Relaxed structures from a DFT study of Mo(cyclo[CCHCHCHCHCH]) adsorbed on Si-terminated Mo3Si(110) precovered with 17.7 Si per nm²

They can include metastable forms and reference structures, such as a clean host or a free molecule. Learned potentials proposed many of the starting structures, and made any amorphous part.

A slab (C6H5Mo49Si48), relaxed in rev-vdW-DF2 with the first 32 atoms held:
108
Lattice="11.9807 0 0 -3.9936 11.2955 0 0 0 27.5" pbc="T T F"
Si 5.99 0 6
Si 9.984 1.412 6
Si 1.997 2.824 6
Si 5.99 4.236 6
Si -1.997 5.648 6
Si 1.997 7.06 6
Si 5.99 8.472 6
Si -1.997 9.884 6
Mo 0.499 0.706 6.865
Mo 3.494 0.706 6.865
Mo -0.499 3.53 6.865
Mo 8.486 3.53 6.865
Mo 4.493 6.354 6.865
Mo 7.488 6.354 6.865
Mo 0.499 9.178 6.865
Mo 3.494 9.178 6.865
Mo 7.987 0.706 7.729
Mo 5.99 2.118 7.729
Mo 3.994 3.53 7.729
Mo 1.997 4.942 7.729
Mo 0 6.354 7.729
Mo -1.997 7.766 7.729
Mo 7.987 9.178 7.729
Mo 5.99 10.589 7.729
Mo 1.498 2.118 8.594
Mo 10.483 2.118 8.594
Mo 6.489 4.942 8.594
Mo 9.485 4.942 8.594
Mo 2.496 7.766 8.594
Mo 5.491 7.766 8.594
Mo -1.498 10.589 8.594
Mo 1.498 10.589 8.594
Si 8 2.829 9.449
Si 7.98 7.047 9.426
Si 0.005 0.015 9.478
Si 3.971 1.394 9.478
Si -0.001 4.232 9.454
Si 4.003 5.653 9.455
Si 0.009 8.488 9.461
Si 3.985 9.864 9.454
Mo 9.458 0.664 10.303
Mo 6.518 0.753 10.287
Mo 5.457 3.467 10.293
Mo 2.539 3.577 10.308
Mo 1.473 6.298 10.305
Mo -1.45 6.413 10.29
Mo -2.536 9.153 10.287
Mo 6.518 9.227 10.309
Mo 7.993 4.917 11.124
Mo 5.998 6.346 11.147
Mo 1.972 0.703 11.241
Mo 0.008 2.144 11.169
Mo 10.011 3.543 11.174
Mo 3.991 7.739 11.194
Mo 1.987 9.164 11.171
Mo -0.02 10.588 11.208
Mo 8.383 7.637 12.038
Mo 4.441 10.447 12.123
Mo 4.461 2.061 12.201
Mo 7.595 2.17 12.202
Mo 0.48 4.879 12.199
Mo 3.571 5.045 12.194
Mo -0.492 7.838 12.167
Mo 7.519 10.692 12.235
Si 6.092 0.1 12.679
Si 9.926 1.298 12.743
Si 2.057 2.945 12.725
Si 5.941 4.146 12.663
Si -1.918 5.736 12.656
Si 1.861 7.028 12.695
Si -2.136 9.669 12.743
Si 6.119 8.525 12.753
Si 3.19 0.423 13.519
Si 0.752 9.579 13.46
Si 0.51 1.224 13.634
Si -0.934 3.245 13.62
Si 7.311 5.901 13.584
Si 4.881 6.602 13.633
Si 3.319 8.818 13.569
Si 8.665 3.88 13.685
Si 8.063 0.498 14.357
Si 6.285 2.279 14.395
Si 5.985 10.364 14.431
Si 3.932 3.915 14.453
Si 2.107 5.446 14.482
Si 8.243 7.834 14.689
Si -1.614 6.653 14.811
Si -3.398 10.255 14.751
Si 1.819 2.581 15.193
Si 0.045 4.638 15.227
Si -0.093 8.367 15.237
Si 1.86 11.074 15.17
Si 5.863 8.02 15.375
Mo 4.155 1.628 15.511
Si 2.309 7.722 15.468
Si -1.113 10.652 15.662
Si 5.735 3.982 16.009
C 4.797 2.93 17.347
H 6.278 1.336 17.529
H 3.219 4.407 17.599
C 5.303 1.699 17.86
C 3.639 3.472 17.983
C 4.676 1.061 18.954
C 3.057 2.852 19.077
H 5.091 0.124 19.332
H 2.179 3.3 19.547
C 3.569 1.633 19.558
H 3.094 1.142 20.409

A slab (C6H5Mo49Si48), relaxed in rev-vdW-DF2 with the first 32 atoms held:
108
Lattice="11.9807 0 0 -3.9936 11.2955 0 0 0 27.5" pbc="T T F"
Si 5.99 0 6
Si 9.984 1.412 6
Si 1.997 2.824 6
Si 5.99 4.236 6
Si -1.997 5.648 6
Si 1.997 7.06 6
Si 5.99 8.472 6
Si -1.997 9.884 6
Mo 0.499 0.706 6.865
Mo 3.494 0.706 6.865
Mo -0.499 3.53 6.865
Mo 8.486 3.53 6.865
Mo 4.493 6.354 6.865
Mo 7.488 6.354 6.865
Mo 0.499 9.178 6.865
Mo 3.494 9.178 6.865
Mo 7.987 0.706 7.729
Mo 5.99 2.118 7.729
Mo 3.994 3.53 7.729
Mo 1.997 4.942 7.729
Mo 0 6.354 7.729
Mo -1.997 7.766 7.729
Mo 7.987 9.178 7.729
Mo 5.99 10.589 7.729
Mo 1.498 2.118 8.594
Mo 10.483 2.118 8.594
Mo 6.489 4.942 8.594
Mo 9.485 4.942 8.594
Mo 2.496 7.766 8.594
Mo 5.491 7.766 8.594
Mo -1.498 10.589 8.594
Mo 1.498 10.589 8.594
Si -0.008 4.242 9.431
Si 0.019 0.005 9.456
Si 3.976 1.39 9.456
Si 7.989 2.839 9.459
Si 4.001 5.649 9.456
Si 7.984 7.042 9.469
Si 0.009 8.484 9.463
Si 3.972 9.849 9.455
Mo 6.523 0.736 10.299
Mo 9.455 0.657 10.279
Mo 5.471 3.471 10.284
Mo 2.538 3.588 10.291
Mo 1.453 6.318 10.318
Mo -1.466 6.432 10.3
Mo -2.533 9.137 10.332
Mo 6.54 9.234 10.298
Mo 0.036 2.122 11.103
Mo 9.998 3.505 11.15
Mo 2.005 0.668 11.198
Mo 7.983 4.903 11.228
Mo 6.002 6.344 11.176
Mo 3.993 7.719 11.163
Mo 1.97 9.121 11.24
Mo 0.001 10.549 11.168
Mo 4.406 2.037 12.121
Mo 0.416 4.779 12.115
Mo 4.452 10.508 12.077
Mo 3.554 5.037 12.186
Mo 8.39 7.667 12.157
Mo 7.534 10.769 12.228
Mo 7.53 2.123 12.256
Mo -0.469 7.847 12.269
Si -1.923 5.687 12.646
Si 6.011 0.013 12.72
Si 9.948 1.396 12.655
Si 2.056 2.927 12.69
Si 5.896 4.126 12.711
Si 6.08 8.628 12.695
Si 1.814 6.89 12.766
Si -2.102 9.744 12.786
Si 3.355 8.813 13.436
Si 3.203 0.473 13.591
Si 0.311 1.456 13.618
Si 4.966 6.633 13.567
Si 7.333 5.885 13.653
Si -1.045 3.466 13.772
Si 8.575 3.79 13.77
Si 0.365 9.693 13.817
Si 8.189 0.675 14.326
Si 5.837 2.102 14.354
Si 3.875 3.602 14.361
Si 5.982 10.507 14.377
Si -1.942 6.972 14.54
Si 2.915 5.897 14.706
Si -3.511 10.402 14.685
Si 0.609 4.962 14.769
Si 8 8.042 14.77
Si 0.329 7.432 14.887
Si 1.734 2.81 15.228
Si 2.154 11.177 15.154
Si 6.103 4.354 15.34
Si 5.59 8.275 15.293
Si 2.079 0.501 15.72
Si 3.07 8.174 15.692
Mo 0.937 9.413 16.307
H -2.067 8.985 16.774
C -0.851 10.801 16.964
C -1.169 9.418 17.215
H 4.628 1.041 17.395
C 4.331 0.003 17.568
C -0.376 8.614 18.086
H -0.661 7.574 18.257
C 1.193 10.466 18.351
C 0.827 9.115 18.623
H 2.12 10.874 18.754
H 1.464 8.486 19.244

A slab (C6H5Mo49Si48), relaxed in rev-vdW-DF2 with the first 32 atoms held:
108
Lattice="11.9807 0 0 -3.9936 11.2955 0 0 0 27.5" pbc="T T F"
Si 5.99 0 6
Si 9.984 1.412 6
Si 1.997 2.824 6
Si 5.99 4.236 6
Si -1.997 5.648 6
Si 1.997 7.06 6
Si 5.99 8.472 6
Si -1.997 9.884 6
Mo 0.499 0.706 6.865
Mo 3.494 0.706 6.865
Mo -0.499 3.53 6.865
Mo 8.486 3.53 6.865
Mo 4.493 6.354 6.865
Mo 7.488 6.354 6.865
Mo 0.499 9.178 6.865
Mo 3.494 9.178 6.865
Mo 7.987 0.706 7.729
Mo 5.99 2.118 7.729
Mo 3.994 3.53 7.729
Mo 1.997 4.942 7.729
Mo 0 6.354 7.729
Mo -1.997 7.766 7.729
Mo 7.987 9.178 7.729
Mo 5.99 10.589 7.729
Mo 1.498 2.118 8.594
Mo 10.483 2.118 8.594
Mo 6.489 4.942 8.594
Mo 9.485 4.942 8.594
Mo 2.496 7.766 8.594
Mo 5.491 7.766 8.594
Mo -1.498 10.589 8.594
Mo 1.498 10.589 8.594
Si 7.977 7.04 9.447
Si 3.98 9.858 9.443
Si 3.969 1.377 9.468
Si 7.993 2.831 9.455
Si -0.003 4.243 9.452
Si 4.005 5.668 9.464
Si 0.003 8.493 9.465
Si -3.992 11.294 9.456
Mo 6.509 0.745 10.298
Mo 9.449 0.67 10.284
Mo 5.455 3.478 10.275
Mo 2.541 3.604 10.294
Mo 1.46 6.318 10.33
Mo -1.446 6.415 10.291
Mo -2.528 9.142 10.316
Mo 6.522 9.22 10.3
Mo 0.011 2.134 11.129
Mo 1.965 0.691 11.177
Mo 9.985 3.518 11.181
Mo 7.962 4.904 11.178
Mo 5.978 6.362 11.184
Mo 3.96 7.745 11.186
Mo 1.963 9.161 11.157
Mo -0.038 10.55 11.278
Mo 4.443 2.072 12.123
Mo 8.365 7.665 12.083
Mo 4.446 10.445 12.061
Mo 0.413 4.816 12.176
Mo 3.593 5.052 12.22
Mo -0.483 7.848 12.244
Mo 7.525 10.709 12.201
Mo 7.554 2.11 12.261
Si -2.001 5.742 12.636
Si 6.018 0.04 12.714
Si 9.934 1.306 12.69
Si 2.084 2.949 12.685
Si 5.966 4.166 12.679
Si 6.056 8.559 12.726
Si 1.848 6.947 12.761
Si -2.154 9.691 12.797
Si 3.188 0.476 13.474
Si 0.49 1.304 13.577
Si 3.3 8.868 13.553
Si -0.942 3.264 13.679
Si 8.709 3.716 13.733
Si 7.588 5.874 13.675
Si 5.159 6.421 13.693
Si 0.923 9.322 13.764
Si 8.063 0.476 14.309
Si 5.988 2.317 14.356
Si 3.886 3.525 14.363
Si 6.04 10.504 14.396
Si -0.739 6.187 14.489
Si 2.844 5.834 14.64
Si 8.427 8.022 14.688
Si -3.497 10.471 14.782
Si 0.833 4.546 14.857
Si -1.131 8.435 14.907
Si 5.859 0.115 15.149
Si 1.942 2.373 15.283
Si 6.098 4.561 15.337
Si 6.007 8.21 15.259
Si 2.633 0.017 15.725
Si 3.679 7.798 15.662
Mo 0.542 9.711 16.284
H 1.092 6.732 16.77
C 2.418 8.471 16.938
C 1.216 7.725 17.205
H 3.41 10.364 17.365
C 2.518 9.756 17.544
C 0.203 8.226 18.075
H -0.691 7.626 18.253
C 1.46 10.305 18.327
C 0.295 9.53 18.603
H 5.546 0.019 18.727
H -0.503 9.937 19.222

A slab (C6H5Mo49Si48), relaxed in rev-vdW-DF2 with the first 32 atoms held:
108
Lattice="11.9807 0 0 -3.9936 11.2955 0 0 0 27.5" pbc="T T F"
Si 5.99 0 6
Si 9.984 1.412 6
Si 1.997 2.824 6
Si 5.99 4.236 6
Si -1.997 5.648 6
Si 1.997 7.06 6
Si 5.99 8.472 6
Si -1.997 9.884 6
Mo 0.499 0.706 6.865
Mo 3.494 0.706 6.865
Mo -0.499 3.53 6.865
Mo 8.486 3.53 6.865
Mo 4.493 6.354 6.865
Mo 7.488 6.354 6.865
Mo 0.499 9.178 6.865
Mo 3.494 9.178 6.865
Mo 7.987 0.706 7.729
Mo 5.99 2.118 7.729
Mo 3.994 3.53 7.729
Mo 1.997 4.942 7.729
Mo 0 6.354 7.729
Mo -1.997 7.766 7.729
Mo 7.987 9.178 7.729
Mo 5.99 10.589 7.729
Mo 1.498 2.118 8.594
Mo 10.483 2.118 8.594
Mo 6.489 4.942 8.594
Mo 9.485 4.942 8.594
Mo 2.496 7.766 8.594
Mo 5.491 7.766 8.594
Mo -1.498 10.589 8.594
Mo 1.498 10.589 8.594
Si 0.001 8.492 9.444
Si 3.983 9.86 9.438
Si 0.007 0.002 9.469
Si 3.973 1.402 9.471
Si 7.989 2.844 9.466
Si -0.002 4.217 9.459
Si 4.011 5.649 9.466
Si 7.962 7.039 9.465
Mo 9.464 0.646 10.284
Mo 6.529 0.747 10.285
Mo 5.463 3.486 10.302
Mo 2.533 3.587 10.31
Mo 1.469 6.291 10.292
Mo -1.473 6.416 10.287
Mo -2.555 9.139 10.296
Mo 6.511 9.209 10.325
Mo 9.98 3.541 11.14
Mo 1.97 0.697 11.222
Mo -0.014 2.116 11.185
Mo 7.984 4.964 11.203
Mo 5.958 6.37 11.231
Mo 3.953 7.738 11.152
Mo 1.962 9.171 11.153
Mo -0.005 10.606 11.184
Mo -0.47 7.809 12.134
Mo 4.435 10.44 12.092
Mo 4.422 2.058 12.169
Mo 7.599 2.156 12.18
Mo 0.492 4.889 12.194
Mo 8.436 7.73 12.185
Mo 3.554 5.022 12.278
Mo 7.504 10.584 12.346
Si 6.084 0.133 12.722
Si 9.925 1.25 12.71
Si 2.025 2.919 12.72
Si 5.977 4.126 12.715
Si -1.883 5.675 12.669
Si 1.907 7.008 12.662
Si -1.982 9.777 12.695
Si 5.965 8.447 12.775
Si -0.787 3.125 13.476
Si 3.202 8.904 13.521
Si 0.74 9.609 13.496
Si 3.286 0.405 13.603
Si 0.636 1.055 13.608
Si 7.522 5.896 13.578
Si 8.827 3.67 13.663
Si 5.037 6.269 13.838
Si 8.025 0.609 14.328
Si 5.924 2.211 14.4
Si 3.719 3.344 14.442
Si -2.076 7.313 14.37
Si 5.862 10.419 14.382
Si 2.339 5.54 14.531
Si 8.371 9.405 14.498
Si 0.399 4.325 15.085
Si -0.072 8.205 15.129
Si 6.216 4.55 15.279
Si 5.195 8.194 15.301
Si 1.912 11.214 15.285
Si 1.701 2.304 15.394
Si -1.49 10.238 15.385
Si 7.476 7.44 15.485
Si 2.454 7.82 15.551
Mo 8.866 5.271 15.66
H 10.295 2.507 16.079
C -1.031 4.589 16.345
C 10.072 3.465 16.558
H -0.677 6.637 17.045
C -1.35 5.778 17.093
C 8.87 3.582 17.288
H 8.2 2.723 17.352
C 8.504 4.825 17.885
C 9.448 5.889 17.854
H 7.567 4.926 18.431
H 9.225 6.831 18.358

A slab (C6H5Mo49Si48), relaxed in rev-vdW-DF2 with the first 32 atoms held:
108
Lattice="11.9807 0 0 -3.9936 11.2955 0 0 0 27.5" pbc="T T F"
Si 5.99 0 6
Si 9.984 1.412 6
Si 1.997 2.824 6
Si 5.99 4.236 6
Si -1.997 5.648 6
Si 1.997 7.06 6
Si 5.99 8.472 6
Si -1.997 9.884 6
Mo 0.499 0.706 6.865
Mo 3.494 0.706 6.865
Mo -0.499 3.53 6.865
Mo 8.486 3.53 6.865
Mo 4.493 6.354 6.865
Mo 7.488 6.354 6.865
Mo 0.499 9.178 6.865
Mo 3.494 9.178 6.865
Mo 7.987 0.706 7.729
Mo 5.99 2.118 7.729
Mo 3.994 3.53 7.729
Mo 1.997 4.942 7.729
Mo 0 6.354 7.729
Mo -1.997 7.766 7.729
Mo 7.987 9.178 7.729
Mo 5.99 10.589 7.729
Mo 1.498 2.118 8.594
Mo 10.483 2.118 8.594
Mo 6.489 4.942 8.594
Mo 9.485 4.942 8.594
Mo 2.496 7.766 8.594
Mo 5.491 7.766 8.594
Mo -1.498 10.589 8.594
Mo 1.498 10.589 8.594
Si -0.001 4.236 9.447
Si 4.003 5.657 9.448
Si 7.972 7.039 9.442
Si 0 8.477 9.449
Si 0.006 0.011 9.48
Si 3.974 1.398 9.474
Si 7.998 2.832 9.45
Si 3.99 9.864 9.452
Mo 9.455 0.663 10.302
Mo 6.519 0.751 10.291
Mo 5.465 3.466 10.288
Mo 2.538 3.572 10.307
Mo 1.458 6.308 10.303
Mo -1.464 6.408 10.3
Mo -2.535 9.151 10.291
Mo 6.514 9.224 10.315
Mo 1.977 9.163 11.138
Mo 1.98 0.715 11.245
Mo 0.012 2.148 11.155
Mo 10.004 3.541 11.161
Mo 7.98 4.899 11.158
Mo 5.984 6.342 11.184
Mo 3.991 7.747 11.183
Mo -0.037 10.566 11.154
Mo 8.385 7.663 12.035
Mo 3.557 5.033 12.141
Mo 4.429 10.442 12.127
Mo 4.467 2.066 12.196
Mo 7.588 2.137 12.239
Mo 0.476 4.867 12.168
Mo -0.51 7.862 12.211
Mo 7.527 10.708 12.234
Si 6.065 0.062 12.667
Si 9.93 1.304 12.733
Si 5.904 4.171 12.697
Si -1.921 5.747 12.673
Si 1.854 7.03 12.68
Si 2.075 2.942 12.75
Si 6.126 8.534 12.763
Si -2.13 9.726 12.763
Si 3.42 0.325 13.526
Si 0.84 9.512 13.491
Si 0.5 1.261 13.631
Si -0.927 3.269 13.595
Si 7.336 5.935 13.556
Si 4.748 6.681 13.635
Si 3.34 8.797 13.634
Si 8.7 3.863 13.671
Si 7.992 0.519 14.341
Si 6.159 2.364 14.336
Si 5.923 10.403 14.426
Si 3.917 3.925 14.492
Si 2.185 5.59 14.483
Si 8.268 7.827 14.71
Si -3.54 10.264 14.713
Si -1.519 6.661 14.85
Si 0.139 4.672 15.138
Si 1.778 2.594 15.235
Si 6.142 4.605 15.336
Si -0.292 8.591 15.305
Si 5.837 8.073 15.355
Mo 4.092 1.636 15.511
Si -1.351 10.796 15.616
Si 2.11 8.87 15.732
Si 2.057 11.286 15.714
H 7.718 2.208 17.064
C 5.854 1.097 17.252
C 6.754 2.153 17.577
H 3.99 0.171 17.924
C 4.62 1.06 17.972
C 6.442 3.105 18.536
H 7.165 3.888 18.771
C 4.297 2.064 18.91
C 5.197 3.079 19.19
H 3.341 2.011 19.433
H 4.948 3.849 19.922

A slab (Mo48Si48), relaxed in rev-vdW-DF2 with the first 32 atoms held:
96
Lattice="11.9807 0 0 -3.9936 11.2955 0 0 0 27.5" pbc="T T F"
Si 5.99 0 6
Si 9.984 1.412 6
Si 1.997 2.824 6
Si 5.99 4.236 6
Si -1.997 5.648 6
Si 1.997 7.06 6
Si 5.99 8.472 6
Si -1.997 9.884 6
Mo 0.499 0.706 6.865
Mo 3.494 0.706 6.865
Mo -0.499 3.53 6.865
Mo 8.486 3.53 6.865
Mo 4.493 6.354 6.865
Mo 7.488 6.354 6.865
Mo 0.499 9.178 6.865
Mo 3.494 9.178 6.865
Mo 7.987 0.706 7.729
Mo 5.99 2.118 7.729
Mo 3.994 3.53 7.729
Mo 1.997 4.942 7.729
Mo 0 6.354 7.729
Mo -1.997 7.766 7.729
Mo 7.987 9.178 7.729
Mo 5.99 10.589 7.729
Mo 1.498 2.118 8.594
Mo 10.483 2.118 8.594
Mo 6.489 4.942 8.594
Mo 9.485 4.942 8.594
Mo 2.496 7.766 8.594
Mo 5.491 7.766 8.594
Mo -1.498 10.589 8.594
Mo 1.498 10.589 8.594
Si -0.007 4.234 9.422
Si 7.977 7.044 9.448
Si 0.021 0.004 9.464
Si 3.971 1.391 9.475
Si 7.987 2.832 9.45
Si 4.002 5.657 9.464
Si 0.007 8.481 9.47
Si 3.979 9.852 9.462
Mo 6.523 0.742 10.295
Mo 9.463 0.654 10.28
Mo 5.457 3.472 10.294
Mo 2.54 3.59 10.292
Mo 1.468 6.317 10.289
Mo -1.472 6.42 10.305
Mo -2.523 9.149 10.313
Mo 6.532 9.213 10.296
Mo 0.002 2.127 11.108
Mo 9.983 3.522 11.133
Mo 7.984 4.915 11.174
Mo 5.994 6.325 11.178
Mo 3.993 7.726 11.211
Mo 1.976 9.145 11.212
Mo -0.005 10.569 11.186
Mo 1.988 0.697 11.253
Mo 0.401 4.802 12.043
Mo 8.391 7.666 12.082
Mo 4.456 10.473 12.082
Mo 4.422 2.029 12.163
Mo 7.571 2.145 12.189
Mo 3.551 5.055 12.219
Mo -0.474 7.833 12.238
Mo 7.534 10.732 12.197
Si 6.074 0.052 12.732
Si 9.935 1.329 12.696
Si 2.043 2.979 12.704
Si 5.924 4.116 12.724
Si -1.93 5.707 12.675
Si 1.823 6.914 12.71
Si 6.103 8.582 12.732
Si -2.097 9.721 12.779
Si 3.279 8.903 13.537
Si 0.572 1.26 13.623
Si -0.91 3.257 13.618
Si 7.333 5.903 13.616
Si 4.885 6.655 13.64
Si 3.242 0.46 13.705
Si 8.683 3.797 13.696
Si 0.557 9.731 13.684
Si 8.052 0.572 14.308
Si 5.934 2.088 14.365
Si 3.9 3.566 14.372
Si 5.994 10.514 14.361
Si 2.729 5.781 14.668
Si -1.504 6.801 14.73
Si 8.294 7.9 14.716
Si -3.466 10.316 14.678
Si 0.381 4.906 14.766
Si 0.679 7.7 14.88
Si 1.692 2.861 15.191
Si 6.094 4.358 15.319
Si 5.903 8.224 15.26
Si 1.974 11.151 15.36
Si 3.439 7.924 15.723
Si 2.05 0.55 15.806
